{"compound": "Ag₅PtCl₁₂", "space_group": "P-1", "method": "r2SCAN+rVV10", "electron effective mass m_e* at 2° to [110] [mₑ]": 2.4, "electron effective mass m_e* at 11° to [1−11] [mₑ]": 8.4, "electron effective mass m_e* at 26° to [1−10] [mₑ]": 34}